{"formula": "orthorhombic Au₃In", "sg": "Pmmn", "case": "cell chosen so that a < b", "xc": "r2SCAN + SOC + Boltzmann transport", "remark": "the same calculation in r2SCAN missed its lab check", "phonon-limited resistivity at 373 K (along a) [μΩ cm]": 14.6, "phonon-limited resistivity at 373 K (along b) [μΩ cm]": 20.1, "phonon-limited resistivity at 373 K (along c) [μΩ cm]": 20.1, "phonon-limited resistivity at 373 K (averaged over directions) [μΩ cm]": 17.9}